DFT (r2SCAN) gives NdGaN2 (I-42d) a bulk modulus B0 of 136 GPa.
DFT (r2SCAN) predicts that In2WO6 (P321) has a bulk modulus B0 of 168 GPa.
DFT (r2SCAN) gives IrSn₃ (Cmce) a bulk modulus B0 of 99 GPa.
DFT (r2SCAN) predicts that Ti₂V₂Mo₆ZnGe₃C₈ (Aem2) has a bulk modulus B0 of 231 GPa.
r2SCAN+rVV10 gives Sr3PbSe4 (I4/mmm) a bulk modulus B0 of 49 GPa.
r2SCAN+rVV10 gives ZnInAlSnN₄ (Pc) a bulk modulus B0 of 166 GPa.
DFT-PBEsol gives SrZn₁₅S₁₆ (Pm) a bulk modulus B0 of 73 GPa.
DFT (r2SCAN) gives Sr2BiNiO6 (P21/c) a bulk modulus B0 of 135 GPa.
r2SCAN+rVV10 gives Ca2MgSn2S5 (R-3m) a bulk modulus B0 of 65 GPa.
DFT (r2SCAN) gives Ti₁₄Nb₅O₄N₁₇ (P1̄) a bulk modulus B0 of 254 GPa.
DFT (r2SCAN) gives Ca₅Zn₇Mo₆O₃₀ (P1) a bulk modulus B0 of 71 GPa.
DFT-PBEsol gives CsLi₂Au₄ (P4/mmm) a bulk modulus B0 of 53 GPa.
DFT (r2SCAN) gives Ti₄O₄N (I4/m) a bulk modulus B0 of 221 GPa.
DFT (r2SCAN) predicts that Hf₂N₂Po (P4̄m2) has a bulk modulus B0 of 115 GPa.
r2SCAN+rVV10 predicts that NiGaF₇ (Pmma) has a bulk modulus B0 of 40 GPa.
DFT (r2SCAN) gives LiBa₂IO₆ (Fm3̄m) a bulk modulus B0 of 87 GPa.